Li3PS4 (I-42m), +1.5% biaxial strain in the (110) plane by MACE-MPA-0 (machine-learned potential) => strain energy 1.268 meV per atom, mean biaxial stress (tension positive) 0.678 GPa
Al3NPAs (#156), (0001) plane strained biaxially by -2.4%, remaining dimensions unchanged by GGA-PBEsol => strain energy 13.06 meV per atom, mean biaxial stress (tension positive) -5.161 GPa